| formula | symmetry | system | method | result | expt. |
|---|---|---|---|---|---|
| Cd2HfSnO6 | R3 | +1.5% biaxial strain in the (0001) plane | DFT (PBEsol) | lowest q = 0 optical phonon frequency ν_opt (minus sign if imaginary) 73.45 cm⁻¹; direction-averaged optical dielectric constant 5.098; directionally averaged long-wavelength refractive index 2.258; n_e − n_o -0.084 | - |
| VHfTaC3 | P-3m1 | - | PET-OMAD-S (machine-learned potential) | lowest q = 0 optical phonon frequency ν_opt (minus sign if imaginary) 73.48 cm⁻¹ | - |
| SrCaCdTeO6 | Cm | on the lattice of SrCaMgTeO6 | r2SCAN meta-GGA | lowest q = 0 optical phonon frequency ν_opt (minus sign if imaginary) 33.73 cm⁻¹; direction-averaged optical dielectric constant 3.763; directionally averaged long-wavelength refractive index 1.940 | - |
| Nb10ReNi | I4/mmm | - | HSE06 hybrid DFT | lowest q = 0 optical phonon frequency ν_opt (minus sign if imaginary) 67.80 cm⁻¹ | - |
| RuRh2Pt | I-4m2 | +1.5% uniaxial strain along [001] | PET-OMat-S (machine-learned potential) | lowest q = 0 optical phonon frequency ν_opt (minus sign if imaginary) 141.1 cm⁻¹ | - |
| beta-GaS | P63/mmc | - | PBEsol+D3 | lowest q = 0 optical phonon frequency ν_opt (minus sign if imaginary) 29.58 cm⁻¹ | - |
| PdTeO3 | P21/m | -0.5% biaxial strain in the (001) plane | rVV10 | lowest q = 0 optical phonon frequency ν_opt (minus sign if imaginary) 84.96 cm⁻¹ | - |
| Hf2Al | P-62m | - | r2SCAN meta-GGA | lowest q = 0 optical phonon frequency ν_opt (minus sign if imaginary) 103.7 cm⁻¹ | - |
| In2N | I41/amd | on the lattice of Sc2N | PET-OMat-S (machine-learned potential) | lowest q = 0 optical phonon frequency ν_opt (minus sign if imaginary) -266.5 cm⁻¹ | - |
| Be2CdZn2Se5 | R3m | - | r2SCAN meta-GGA | lowest q = 0 optical phonon frequency ν_opt (minus sign if imaginary) 34.21 cm⁻¹; direction-averaged optical dielectric constant 6.116; directionally averaged long-wavelength refractive index 2.473 | - |
| Nb2Mo4RuPt | Pmmm | - | DFT (PBEsol) | lowest q = 0 optical phonon frequency ν_opt (minus sign if imaginary) 76.11 cm⁻¹ | - |
| CuAl2AsSe2 | I-4m2 | - | LDA+U | lowest q = 0 optical phonon frequency ν_opt (minus sign if imaginary) 64.27 cm⁻¹ | - |
| V4ZnSnC2 | P-6m2 | - | PET-MAD-S 1.6 (machine-learned potential) | lowest q = 0 optical phonon frequency ν_opt (minus sign if imaginary) 88.27 cm⁻¹ | - |
| Ta2Ni | P4/nmm | - | r2SCAN meta-GGA | lowest q = 0 optical phonon frequency ν_opt (minus sign if imaginary) 76.67 cm⁻¹ | - |
| AgSbF6 | R-3 | - | HISS | lowest q = 0 optical phonon frequency ν_opt (minus sign if imaginary) 32.02 cm⁻¹ | - |
| ordered Cd0.6Mg0.4Te | Imm2 | - | r2SCAN meta-GGA | lowest q = 0 optical phonon frequency ν_opt (minus sign if imaginary) 30.67 cm⁻¹; average κ_L at room temperature 4.355 W/m-K; directionally averaged lattice thermal conductivity at room temperature without isotope scattering 4.429 W/m-K | - |
| TaNb2Cr2Mo | Cmmm | +2.4% biaxial strain in the (010) plane, other dimensions held | r2SCAN meta-GGA | lowest q = 0 optical phonon frequency ν_opt (minus sign if imaginary) 59.89 cm⁻¹ | - |
| Sr2SeH2 | I4/mmm | +6.75% shear strain between [110] and [001] | DFT-LDA | lowest q = 0 optical phonon frequency ν_opt (minus sign if imaginary) 87.56 cm⁻¹; direction-averaged optical dielectric constant 5.354; directionally averaged long-wavelength refractive index 2.314 | - |
| BaCuInSi2 | I-4m2 | on the lattice of BaCuAlSi2 | r2SCAN meta-GGA | lowest q = 0 optical phonon frequency ν_opt (minus sign if imaginary) 43.56 cm⁻¹ | - |
| cubic BaF2 | Fm-3m | started as fluorite | r2SCAN meta-GGA | lowest q = 0 optical phonon frequency ν_opt (minus sign if imaginary) 184.9 cm⁻¹; average κ_L at room temperature 7.757 W/m-K; directionally averaged lattice thermal conductivity at room temperature without isotope scattering 7.778 W/m-K | thermal conductivity = 0.12 W/(cm K) (fluorite, single crystal, 273 K) |
| Ni3Si | Pm-3m | +2.25% shear strain between [110] and [001] | HSE06 hybrid DFT | lowest q = 0 optical phonon frequency ν_opt (minus sign if imaginary) 197.1 cm⁻¹ | - |
| Zr2AgAs4 | P-4m2 | - | DFT (PBEsol) | lowest q = 0 optical phonon frequency ν_opt (minus sign if imaginary) 64.59 cm⁻¹ | - |
| Tl2HgSiSe4 | I-42m | +1.2% shear strain between [110] and [001] | HSE06 hybrid DFT | lowest q = 0 optical phonon frequency ν_opt (minus sign if imaginary) 14.17 cm⁻¹ | - |
| Hf2GaAs3 | P-4m2 | - | DFT (PBEsol) | lowest q = 0 optical phonon frequency ν_opt (minus sign if imaginary) 76.84 cm⁻¹; phonon-limited basal-plane resistivity at room temperature 20.66 μΩ cm; c-axis ρ_e-ph at room temperature 83.26 μΩ cm; electron-phonon coupling strength λ 0.417; conduction-electron mean free path at room temperature 7.640 nm | - |